Relaxed structures from a DFT study of these cases:
- a regular C-C bond with added H and OH near the interface of SiO2 on the polar faces of 4H-SiC (model 4)
- a regular C-C bond near the interface of SiO2 on the polar faces of 4H-SiC (model 4)

They can include metastable forms and reference structures, such as a clean host or a free molecule. Learned potentials proposed many of the starting structures, and made any amorphous part.

A periodic cell (C92H10O63Si118), relaxed in r2SCAN:
283
Lattice="11.0972 0 0 -0.4268 11.089 0 -0.2095 -0.4619 25.8273" pbc="T T T"
C 8.881 4.112 0.644
C 10.213 9.208 0.558
C 1.641 0.388 0.705
C 9.735 1.118 0.715
C 6.708 1.91 0.687
C 0.759 3.324 0.704
C 7.171 9.96 0.685
C 4.176 10.661 0.736
C 3.766 2.57 0.824
C 5.918 4.709 0.804
C 2.943 5.529 0.773
C -0.046 6.273 0.759
C 8.045 7.027 0.787
C 5.068 7.732 0.82
C 2.178 8.556 0.764
Si 6.311 0.147 1.256
Si 0.348 1.604 1.34
Si 8.447 2.365 1.296
Si 10.592 4.563 1.338
Si 1.677 6.782 1.302
Si 9.768 7.514 1.308
Si 0.802 9.743 1.312
Si 8.918 10.454 1.255
Si 3.345 0.838 1.371
Si 2.476 3.813 1.351
Si 7.625 5.299 1.368
Si 4.642 6.001 1.356
Si 6.769 8.233 1.377
Si 5.442 3.052 1.513
Si 3.839 8.967 1.51
C 6.349 0.127 3.193
C 0.364 1.597 3.23
C 8.47 2.346 3.209
C 10.604 4.554 3.232
C 1.664 6.788 3.217
C 9.767 7.521 3.215
C 0.797 9.725 3.213
C 8.914 10.46 3.178
C 3.355 0.846 3.261
C 5.477 3.058 3.346
C 2.491 3.811 3.252
C 7.625 5.291 3.258
C 4.657 6.015 3.259
C 6.778 8.254 3.26
C 3.811 8.986 3.343
Si 9.752 1.103 3.836
Si -0.05 6.288 3.844
Si 10.186 9.237 3.845
Si 7.204 9.984 3.84
Si 1.643 0.363 3.864
Si 6.779 1.832 3.883
Si 3.76 2.572 3.909
Si 0.785 3.322 3.867
Si 8.905 4.059 3.869
Si 5.926 4.796 3.908
Si 2.934 5.54 3.862
Si 8.064 7.022 3.867
Si 5.087 7.741 3.907
Si 2.078 8.498 3.878
Si 4.229 10.727 3.891
C 9.755 1.104 5.735
C -0.052 6.282 5.738
C 10.188 9.242 5.737
C 7.204 9.986 5.737
C 1.649 0.369 5.753
C 6.781 1.839 5.772
C 3.778 2.579 5.784
C 0.791 3.32 5.754
C 8.91 4.056 5.757
C 5.928 4.799 5.782
C 2.935 5.542 5.751
C 8.061 7.019 5.754
C 5.079 7.755 5.777
C 2.075 8.504 5.758
C 4.225 10.729 5.772
Si 8.058 0.611 6.394
Si 5.072 1.356 6.417
Si 2.072 2.097 6.402
Si 10.186 2.825 6.393
Si 7.211 3.564 6.406
Si 4.214 4.306 6.396
Si 1.225 5.046 6.376
Si 9.339 5.782 6.381
Si 6.353 6.525 6.4
Si 3.362 7.269 6.384
Si 0.368 8.007 6.379
Si 8.48 8.751 6.372
Si 5.503 9.491 6.393
Si 2.51 10.232 6.388
Si 10.61 10.968 6.376
C -0.056 -0.114 8.268
C 8.057 0.614 8.289
C 5.075 1.356 8.317
C 2.081 2.107 8.294
C 10.19 2.824 8.298
C 7.216 3.567 8.303
C 4.222 4.303 8.281
C 1.231 5.044 8.264
C 9.337 5.781 8.274
C 6.344 6.528 8.281
C 3.365 7.273 8.267
C 0.37 8.007 8.273
C 8.477 8.752 8.264
C 5.502 9.495 8.287
C 2.513 10.237 8.278
Si 1.654 0.383 8.896
Si 9.756 1.098 8.928
Si 6.788 1.846 8.939
Si 3.791 2.587 8.938
Si 0.796 3.333 8.926
Si 8.924 4.061 8.935
Si 5.927 4.8 8.905
Si 2.944 5.541 8.877
Si -0.049 6.268 8.885
Si 8.05 7.021 8.88
Si 5.069 7.772 8.902
Si 2.087 8.508 8.886
Si 10.184 9.251 8.88
Si 7.208 9.985 8.918
Si 4.219 10.714 8.933
C 2.955 5.545 10.738
C 8.05 7.023 10.747
C 1.654 0.394 10.765
C 9.749 1.088 10.829
C 6.794 1.849 10.833
C 3.794 2.586 10.847
C 0.794 3.336 10.83
C 8.932 4.066 10.846
C 5.93 4.801 10.783
C -0.039 6.264 10.761
C 5.073 7.78 10.789
C 2.088 8.511 10.762
C 10.188 9.251 10.753
C 7.205 9.989 10.813
C 4.219 10.708 10.835
Si 1.676 6.772 11.342
Si 9.775 7.51 11.318
Si 3.355 0.85 11.449
Si 0.357 1.603 11.425
Si 2.51 3.852 11.433
Si 7.632 5.305 11.409
Si 4.656 6.05 11.38
Si 6.789 8.265 11.412
Si 0.803 9.756 11.355
Si 6.355 0.13 11.476
Si 8.5 2.34 11.492
Si 5.514 3.084 11.456
Si 10.638 4.575 11.512
Si 3.774 8.976 11.47
Si 8.909 10.433 11.481
C 9.786 7.488 13.132
C 2.755 4.034 13.24
C 4.719 6.117 13.244
C 1.71 6.762 13.179
C 0.8 9.773 13.197
C 3.315 0.718 13.342
C 0.283 1.541 13.284
C 7.627 5.331 13.292
C 6.823 8.269 13.303
C 6.347 0.136 13.385
C 8.528 2.337 13.431
C 5.647 3.123 13.351
C 3.766 8.933 13.447
C 10.622 4.603 13.525
C 8.898 10.355 13.463
H 3.576 1.684 13.747
H 4.649 2.883 13.7
Si 8.146 7.043 13.813
Si 1.59 0.353 13.903
Si 5.921 4.868 13.893
Si 3.054 5.703 13.868
Si 0.034 6.472 13.944
Si 5.16 7.749 13.921
Si 1.895 8.455 13.934
Si 10.335 9.073 13.925
Si 9.734 0.987 13.986
Si 6.831 1.861 14.029
Si 8.853 4.13 14.032
Si 7.145 9.943 14.045
Si 4.201 10.665 13.978
Si 0.502 3.146 14.191
C 2.301 3.316 14.296
C 0.379 8.017 15.162
O 8.461 7.01 15.432
O 1.405 0.478 15.545
O 2.939 3.13 15.457
H 3.842 3.501 15.456
O 5.648 4.951 15.528
O 2.895 5.731 15.509
O 5.426 7.551 15.543
O 9.893 0.801 15.636
O 4.256 10.625 15.621
O 6.959 1.931 15.664
O 8.567 4.374 15.652
O 6.788 9.879 15.682
O 0.154 2.914 15.788
H 0.372 8.071 16.243
Si 0.204 1.349 16.251
Si 8.481 5.776 16.489
Si 5.645 6.268 16.52
Si 5.47 10.204 16.616
Si 2.942 5.646 17.135
Si 6.717 1.857 17.256
O 7.076 6.059 17.303
O 9.822 5.76 17.379
O 1.467 6.194 17.544
O 4.366 6.37 17.516
O 6.247 0.36 17.576
O 5.49 2.868 17.566
O 0.418 1.271 17.814
O 4.889 9.193 17.77
O 3.225 4.238 17.9
Si -0.008 6.234 18.245
O 7.989 2.045 18.262
Si 4.449 3.469 18.647
O -0.382 7.768 18.632
Si 0.174 0.834 19.333
Si 4.577 9.643 19.31
O 10.402 10.355 19.318
O 3.93 -0.235 19.433
O 3.684 2.326 19.456
O 0.085 5.234 19.537
O 5.392 4.321 19.675
Si -0.051 8.932 19.704
Si 8.476 1.987 19.828
O 1.553 9.025 19.8
O 10.096 1.804 19.897
O 5.954 10.012 20.014
O 1.568 0.937 20.145
Si 3.188 0.991 20.176
O 2.266 6.487 20.236
O 4.014 8.401 20.195
O 7.909 3.398 20.432
Si 2.524 8.04 20.642
O 7.938 0.766 20.764
Si 1.115 5.45 20.752
Si 6.417 3.897 20.87
O 8.244 9.264 20.969
Si 7.057 10.343 21.103
O 10.57 8.437 21.169
O 1.856 4.155 21.39
O 5.78 2.594 21.578
O 3.639 1.088 21.741
O 8.543 6.733 21.746
Si 9.126 8.239 21.84
O 6.495 5.139 21.899
O 0.414 6.148 22.035
O 2.146 8.208 22.223
Si 4.564 2.152 22.522
O 6.533 10.069 22.615
Si 7.456 6.094 22.77
Si 2.453 4.369 22.904
O 3.788 3.497 22.982
Si 1.39 7.012 23.037
O 2.623 5.948 23.313
O 6.612 7.371 23.396
O 9.155 8.544 23.445
Si 6.23 8.942 23.744
O 5.206 1.523 23.879
O 8.215 5.161 23.899
O 4.622 9.025 23.947
O 7.649 2.535 24.046
O 2.96 -0.345 24.136
O 0.985 1.427 24.103
O 10.111 3.247 24.089
O 1.455 3.928 24.069
O -0.03 10.05 24.071
O 0.319 7.455 24.17
Si 10.369 8.671 24.524
Si 8.643 3.719 24.58
Si 1.462 -0.001 24.676
Si 0.465 2.843 24.685
Si 6.267 2.263 24.859
Si 3.454 9.625 24.874
O 7.022 9.472 25.057
O 5.739 3.826 25.213
O 2.439 8.33 25.2
H 9.531 0.668 25.442
H 2.769 5.078 25.51
H -0.259 5.794 25.491
H 7.8 6.567 25.524
H 3.621 2.122 25.558
H 4.798 7.276 25.555

A periodic cell (C92H10O63Si118), relaxed in r2SCAN:
283
Lattice="11.0972 0 0 -0.4268 11.089 0 -0.2095 -0.4619 25.8273" pbc="T T T"
C 8.884 4.116 0.643
C 10.212 9.21 0.555
C 1.645 0.389 0.709
C 9.737 1.118 0.719
C 6.711 1.912 0.685
C 0.762 3.325 0.709
C 7.177 9.957 0.695
C 4.181 10.662 0.741
C 3.768 2.57 0.828
C 5.92 4.711 0.807
C 2.946 5.53 0.776
C -0.044 6.274 0.761
C 8.045 7.028 0.789
C 5.071 7.733 0.826
C 2.183 8.557 0.763
Si 6.315 0.148 1.258
Si 0.351 1.604 1.344
Si 8.45 2.367 1.298
Si 10.594 4.565 1.341
Si 1.68 6.784 1.304
Si 9.769 7.516 1.309
Si 0.804 9.743 1.31
Si 8.92 10.455 1.263
Si 3.349 0.838 1.376
Si 2.479 3.813 1.355
Si 7.627 5.3 1.37
Si 4.644 6.003 1.362
Si 6.771 8.233 1.388
Si 5.445 3.052 1.515
Si 3.842 8.968 1.514
C 6.35 0.126 3.197
C 0.365 1.596 3.234
C 8.47 2.346 3.212
C 10.604 4.554 3.235
C 1.664 6.788 3.219
C 9.766 7.522 3.216
C 0.797 9.724 3.214
C 8.913 10.459 3.184
C 3.356 0.845 3.266
C 5.477 3.057 3.349
C 2.491 3.81 3.255
C 7.625 5.291 3.26
C 4.657 6.016 3.264
C 6.777 8.253 3.268
C 3.811 8.986 3.347
Si 9.752 1.102 3.841
Si -0.052 6.289 3.845
Si 10.186 9.238 3.849
Si 7.203 9.983 3.848
Si 1.644 0.361 3.868
Si 6.779 1.83 3.888
Si 3.76 2.571 3.913
Si 0.785 3.322 3.871
Si 8.904 4.059 3.871
Si 5.925 4.796 3.911
Si 2.934 5.54 3.866
Si 8.063 7.022 3.872
Si 5.086 7.742 3.915
Si 2.077 8.498 3.882
Si 4.23 10.726 3.898
C 9.754 1.101 5.74
C -0.057 6.282 5.738
C 10.185 9.244 5.742
C 7.2 9.984 5.746
C 1.649 0.367 5.758
C 6.779 1.835 5.778
C 3.776 2.576 5.788
C 0.788 3.318 5.757
C 8.905 4.055 5.758
C 5.925 4.798 5.785
C 2.932 5.541 5.753
C 8.057 7.019 5.757
C 5.076 7.756 5.786
C 2.073 8.504 5.764
C 4.224 10.726 5.781
Si 8.057 0.608 6.403
Si 5.068 1.353 6.426
Si 2.07 2.095 6.406
Si 10.18 2.823 6.393
Si 7.205 3.562 6.41
Si 4.21 4.304 6.399
Si 1.219 5.047 6.374
Si 9.334 5.782 6.381
Si 6.349 6.524 6.405
Si 3.359 7.267 6.389
Si 0.364 8.008 6.382
Si 8.477 8.75 6.38
Si 5.5 9.49 6.41
Si 2.51 10.231 6.396
Si 10.612 10.968 6.385
C -0.05 -0.113 8.282
C 8.058 0.607 8.297
C 5.068 1.352 8.327
C 2.076 2.106 8.298
C 10.177 2.822 8.294
C 7.204 3.561 8.305
C 4.213 4.3 8.284
C 1.219 5.046 8.258
C 9.327 5.781 8.272
C 6.338 6.526 8.284
C 3.359 7.269 8.272
C 0.363 8.009 8.274
C 8.474 8.751 8.272
C 5.497 9.493 8.314
C 2.513 10.234 8.289
Si 1.665 0.385 8.912
Si 9.756 1.097 8.936
Si 6.784 1.836 8.947
Si 3.786 2.586 8.946
Si 0.781 3.334 8.912
Si 8.909 4.06 8.931
Si 5.917 4.797 8.911
Si 2.931 5.535 8.876
Si -0.061 6.271 8.881
Si 8.042 7.018 8.886
Si 5.062 7.762 8.916
Si 2.081 8.502 8.886
Si 10.18 9.253 8.887
Si 7.209 9.981 8.938
Si 4.211 10.717 8.959
C 2.929 5.533 10.735
C 1.679 0.396 10.797
C 9.756 1.091 10.841
C 6.791 1.826 10.83
C 0.769 3.341 10.8
C 8.908 4.067 10.835
C 5.913 4.798 10.78
C -0.06 6.272 10.755
C 8.038 7.02 10.751
C 5.059 7.761 10.807
C 2.079 8.501 10.759
C 10.184 9.259 10.762
C 7.212 9.979 10.842
C 3.793 2.596 10.859
C 4.209 10.708 10.883
Si 1.655 6.764 11.344
Si 9.756 7.519 11.322
Si 0.371 1.607 11.418
Si 2.479 3.831 11.407
Si 7.608 5.302 11.419
Si 4.625 6.019 11.389
Si 6.778 8.252 11.428
Si 0.805 9.75 11.351
Si 6.36 0.116 11.498
Si 3.377 0.885 11.509
Si 8.491 2.342 11.489
Si 5.532 3.077 11.487
Si 10.604 4.587 11.488
Si 3.76 8.957 11.473
Si 8.919 10.448 11.509
C 9.749 7.522 13.137
C 1.662 6.757 13.183
C 0.802 9.754 13.186
C 0.382 1.599 13.28
C 5.74 3.11 13.292
C 2.341 3.928 13.26
C 7.602 5.343 13.299
C 4.603 5.996 13.261
C 6.785 8.243 13.323
C 6.358 0.105 13.412
C 8.556 2.344 13.404
C 3.739 8.878 13.426
C 3.348 0.74 13.515
C 10.581 4.631 13.501
C 8.934 10.413 13.542
H 3.07 3.222 13.68
Si 8.12 7.036 13.826
Si 1.559 0.297 13.918
Si 5.889 4.793 13.886
Si 2.889 5.562 13.866
Si -0.017 6.487 13.931
Si 5.105 7.659 13.919
Si 1.878 8.428 13.936
Si 10.329 9.086 13.944
Si 9.802 1.105 14
Si 6.851 1.869 13.994
H 4.422 2.634 13.986
Si 0.748 3.327 13.966
Si 8.84 4.133 14.013
Si 4.253 10.548 14.015
Si 7.168 9.925 14.073
C 3.705 1.837 14.379
C 0.363 8.013 15.167
O 8.452 6.998 15.443
O 1.326 0.329 15.547
O 5.662 4.896 15.525
O 2.822 5.481 15.503
O 5.377 7.495 15.546
O 9.991 1.243 15.647
O 6.981 1.905 15.642
O 0.864 2.997 15.601
O 8.594 4.356 15.647
O 4.309 10.378 15.638
O 3.636 1.699 15.678
O 6.87 9.822 15.72
H 4.018 2.484 16.117
Si 0.408 1.53 16.186
H 0.348 8.068 16.248
Si 8.463 5.754 16.489
Si 5.618 6.199 16.509
Si 5.541 10.094 16.648
Si 2.909 5.507 17.11
Si 6.744 1.804 17.227
O 7.052 6.026 17.301
O 9.793 5.744 17.401
O 6.25 0.314 17.545
O 5.498 2.805 17.542
O 4.316 6.264 17.486
O 1.457 6.089 17.552
O 0.556 1.481 17.771
O 3.23 4.082 17.833
O 4.999 9.111 17.842
Si -0.018 6.216 18.238
O 7.993 2.002 18.252
Si 4.486 3.423 18.645
O -0.334 7.777 18.565
O 10.496 10.394 19.146
Si 0.244 0.885 19.235
Si 4.602 9.62 19.344
O 3.933 -0.27 19.395
O 3.752 2.294 19.489
O 5.43 4.303 19.64
O 0.044 5.259 19.563
Si -0.015 8.963 19.62
O 10.132 1.798 19.824
Si 8.512 1.976 19.806
O 1.585 9.025 19.779
O 1.601 0.938 20.117
O 5.927 10.088 20.083
Si 3.221 0.954 20.171
O 2.254 6.485 20.244
O 4.033 8.388 20.238
O 7.941 3.39 20.402
Si 2.528 8.037 20.648
O 8.002 0.776 20.783
Si 6.451 3.89 20.849
Si 1.084 5.47 20.766
O 8.231 9.262 20.94
O 10.567 8.489 21.082
Si 7.08 10.368 21.13
O 1.811 4.163 21.396
O 5.807 2.596 21.567
O 3.681 1.046 21.735
O 8.574 6.741 21.721
Si 9.148 8.253 21.797
O 6.531 5.143 21.865
O 0.395 6.184 22.046
O 2.139 8.219 22.227
Si 4.582 2.145 22.502
O 6.586 10.092 22.649
Si 7.485 6.103 22.745
O 3.784 3.49 22.927
Si 2.449 4.365 22.894
Si 1.393 7.022 23.048
O 2.62 5.945 23.301
O 6.634 7.378 23.369
O 9.19 8.555 23.403
Si 6.255 8.944 23.749
O 5.214 1.537 23.872
O 8.23 5.17 23.884
O 4.646 9.038 23.949
O 7.655 2.546 24.046
O 2.971 -0.343 24.142
O 0.988 1.427 24.107
O 10.123 3.259 24.09
O 1.479 3.918 24.08
O -0.016 10.053 24.073
O 0.33 7.46 24.19
Si 10.373 8.676 24.518
Si 8.652 3.729 24.578
Si 1.472 0.001 24.681
Si 0.473 2.843 24.691
Si 6.272 2.272 24.858
Si 3.468 9.626 24.876
O 7.05 9.441 25.071
O 5.737 3.831 25.214
O 2.457 8.327 25.199
H 9.534 0.665 25.446
H 2.773 5.077 25.513
H -0.258 5.794 25.494
H 7.795 6.57 25.525
H 3.623 2.12 25.561
H 4.805 7.277 25.56

A periodic cell (C92H10O63Si118), relaxed in r2SCAN:
283
Lattice="11.0972 0 0 -0.4268 11.089 0 -0.2095 -0.4619 25.8273" pbc="T T T"
C 8.874 4.117 0.638
C 10.206 9.216 0.557
C 1.638 0.393 0.707
C 9.729 1.122 0.715
C 6.701 1.914 0.685
C 0.752 3.329 0.705
C 7.168 9.964 0.688
C 4.171 10.664 0.742
C 3.761 2.574 0.825
C 5.912 4.713 0.802
C 2.939 5.534 0.772
C -0.052 6.278 0.757
C 8.04 7.032 0.785
C 5.064 7.736 0.825
C 2.172 8.559 0.769
Si 6.307 0.152 1.256
Si 0.343 1.608 1.338
Si 8.441 2.37 1.29
Si 2.471 3.817 1.346
Si 10.584 4.568 1.332
Si 1.671 6.786 1.3
Si 9.763 7.521 1.304
Si 0.796 9.748 1.309
Si 8.913 10.459 1.256
Si 3.341 0.842 1.371
Si 7.62 5.303 1.362
Si 4.638 6.005 1.355
Si 6.765 8.238 1.379
Si 5.438 3.056 1.511
Si 3.834 8.97 1.512
C 6.347 0.131 3.196
C 0.36 1.601 3.23
C 8.467 2.351 3.208
C 2.487 3.815 3.249
C 10.598 4.56 3.229
C 1.659 6.792 3.216
C 9.762 7.527 3.214
C 0.793 9.728 3.213
C 8.91 10.464 3.181
C 3.352 0.849 3.262
C 5.475 3.062 3.346
C 7.622 5.297 3.256
C 4.654 6.02 3.26
C 6.775 8.259 3.264
C 3.808 8.988 3.347
Si 9.748 1.107 3.835
Si -0.056 6.293 3.84
Si 10.182 9.241 3.845
Si 7.201 9.989 3.844
Si 1.64 0.365 3.86
Si 6.778 1.836 3.881
Si 3.757 2.576 3.903
Si 0.78 3.328 3.86
Si 8.901 4.064 3.865
Si 5.924 4.801 3.904
Si 2.93 5.544 3.856
Si 8.061 7.027 3.867
Si 5.085 7.745 3.908
Si 2.074 8.501 3.877
Si 4.228 10.73 3.89
C 1.647 0.368 5.749
C 9.752 1.107 5.739
C 0.785 3.326 5.746
C 2.932 5.548 5.743
C -0.057 6.288 5.736
C 10.184 9.246 5.74
C 7.203 9.99 5.747
C 6.782 1.843 5.773
C 3.777 2.582 5.778
C 8.905 4.061 5.757
C 5.929 4.804 5.781
C 8.058 7.023 5.758
C 5.078 7.76 5.782
C 2.074 8.507 5.76
C 4.227 10.73 5.773
Si 8.057 0.616 6.402
Si 5.074 1.357 6.409
Si 2.065 2.1 6.382
Si 10.182 2.829 6.388
Si 7.207 3.569 6.407
Si 4.212 4.314 6.381
Si 1.222 5.053 6.365
Si 9.336 5.787 6.381
Si 6.351 6.529 6.403
Si 3.362 7.271 6.382
Si 0.366 8.013 6.379
Si 8.479 8.754 6.379
Si 5.504 9.494 6.401
Si 2.513 10.234 6.385
Si 10.608 10.971 6.375
C -0.055 -0.111 8.271
C 8.056 0.62 8.308
C 5.079 1.357 8.309
C 2.07 2.11 8.265
C 10.184 2.827 8.294
C 7.211 3.572 8.311
C 4.219 4.311 8.261
C 1.227 5.054 8.25
C 9.334 5.785 8.277
C 6.342 6.532 8.289
C 3.368 7.272 8.267
C 0.371 8.015 8.275
C 8.478 8.753 8.276
C 5.507 9.497 8.306
C 2.522 10.238 8.277
Si 1.663 0.387 8.88
Si 9.761 1.102 8.934
Si 6.783 1.854 8.949
Si 3.78 2.591 8.879
Si 0.793 3.344 8.901
Si 8.922 4.064 8.936
Si 5.918 4.805 8.902
Si 2.938 5.539 8.869
Si -0.05 6.277 8.882
Si 8.049 7.02 8.89
Si 5.066 7.773 8.914
Si 2.094 8.506 8.882
Si 10.185 9.256 8.887
Si 7.217 9.986 8.937
Si 4.226 10.721 8.939
C 1.677 0.396 10.743
C 3.777 2.59 10.744
C 2.944 5.531 10.735
C 9.762 1.097 10.843
C 0.79 3.353 10.791
C 5.909 4.804 10.788
C -0.042 6.276 10.757
C 8.045 7.014 10.762
C 5.067 7.782 10.812
C 2.103 8.504 10.755
C 10.193 9.258 10.764
C 7.227 9.991 10.848
C 6.785 1.865 10.876
C 8.929 4.067 10.852
C 4.236 10.724 10.861
Si 1.676 6.765 11.347
Si 9.773 7.516 11.331
Si 0.824 9.753 11.331
Si 3.374 0.896 11.43
Si 0.391 1.616 11.395
Si 5.441 3.088 11.406
Si 2.51 3.811 11.393
Si 7.615 5.287 11.421
Si 4.625 6.049 11.39
Si 6.789 8.257 11.426
Si 6.382 0.134 11.491
Si 8.512 2.345 11.502
Si 10.638 4.59 11.503
Si 3.773 8.996 11.485
Si 8.941 10.454 11.524
C 9.767 7.507 13.148
C 0.428 1.618 13.227
C 1.713 6.721 13.188
C 0.867 9.783 13.153
C 3.42 1.06 13.349
C 5.122 3.162 13.303
C 2.589 3.718 13.285
C 7.575 5.256 13.308
C 4.598 6.074 13.263
C 6.801 8.227 13.316
C 6.422 0.098 13.421
C 8.601 2.355 13.44
C 10.666 4.615 13.519
C 3.762 9.022 13.472
C 8.97 10.415 13.572
Si 1.681 0.386 13.843
H 5.747 2.384 13.775
C 3.686 2.658 13.763
Si 8.123 7.002 13.821
Si 5.802 4.844 13.912
Si 2.926 5.489 13.876
Si 0.026 6.487 13.944
Si 5.097 7.738 13.935
Si 1.918 8.446 13.927
Si 10.389 9.104 13.942
Si 0.873 3.277 13.996
Si 4.212 10.803 14.007
Si 9.976 1.086 14.095
Si 8.902 4.131 14.062
Si 7.207 9.868 14.088
Si 7.211 1.548 14.212
H 3.679 2.672 14.857
C 0.409 8.026 15.151
O 1.433 0.228 15.433
O 8.434 6.991 15.434
O 5.658 4.924 15.541
O 2.837 5.462 15.507
O 5.385 7.528 15.545
O 10.28 1.26 15.649
O 1.025 3.009 15.594
O 8.606 4.371 15.673
O 6.787 9.832 15.704
O 4.304 10.746 15.653
O 7.116 1.871 15.765
H 0.404 8.102 16.231
Si 0.885 1.527 16.397
Si 8.46 5.773 16.512
Si 5.609 6.24 16.524
Si 5.484 10.195 16.648
H 3.037 0.951 16.741
Si 2.905 5.523 17.125
O 2.422 1.544 17.177
O 7.043 6.054 17.308
Si 6.787 1.817 17.376
O 9.787 5.794 17.411
O 1.447 6.119 17.531
O 4.297 6.331 17.468
O 6.357 0.301 17.627
O 5.519 2.786 17.57
O 0.11 1.548 17.843
O 4.849 9.189 17.764
O 3.244 4.167 17.926
Si -0.013 6.252 18.246
O 8.018 2.063 18.385
O -0.322 7.812 18.577
Si 4.487 3.428 18.653
O 10.448 10.413 19.236
Si 0.155 0.927 19.301
Si 4.566 9.638 19.321
O 3.953 -0.217 19.42
O 3.8 2.36 19.599
O 5.474 4.317 19.623
O 0.038 5.281 19.561
Si -0.035 8.99 19.654
O 1.567 9.074 19.811
Si 8.497 1.997 19.956
O 5.966 9.967 20.003
O 1.576 0.987 20.09
O 10.094 1.772 20.093
Si 3.186 1.002 20.16
O 2.227 6.516 20.241
O 4.003 8.402 20.21
O 7.932 3.414 20.545
Si 2.506 8.063 20.652
O 7.86 0.781 20.831
Si 1.079 5.482 20.766
Si 6.415 3.914 20.891
O 8.255 9.303 20.97
O 10.563 8.454 21.104
Si 7.036 10.338 21.114
O 1.818 4.181 21.394
O 5.747 2.638 21.614
O 3.624 1.045 21.748
O 8.533 6.756 21.734
Si 9.137 8.257 21.813
O 6.467 5.177 21.9
O 0.392 6.178 22.059
O 2.136 8.227 22.238
Si 4.524 2.138 22.519
O 6.507 10.046 22.618
Si 7.457 6.105 22.764
Si 2.418 4.377 22.907
O 3.72 3.462 23.003
Si 1.389 7.027 23.051
O 2.618 5.956 23.313
O 6.622 7.367 23.425
O 9.174 8.553 23.422
Si 6.226 8.932 23.756
O 5.182 1.52 23.883
O 8.22 5.159 23.883
O 7.63 2.535 24.043
O 4.62 9.008 23.968
O 2.96 -0.35 24.143
O 1.016 1.448 24.107
O 10.091 3.212 24.09
O 1.403 3.974 24.075
O -0.039 10.073 24.077
O 0.327 7.474 24.193
Si 10.367 8.686 24.519
Si 8.631 3.715 24.569
Si 1.466 0.01 24.675
Si 0.455 2.849 24.683
Si 6.246 2.264 24.85
Si 3.453 9.623 24.88
O 7.024 9.479 25.061
O 5.724 3.829 25.213
O 2.442 8.327 25.21
H 9.526 0.669 25.442
H 2.767 5.084 25.508
H -0.264 5.801 25.49
H 7.792 6.573 25.522
H 3.617 2.123 25.558
H 4.795 7.281 25.56
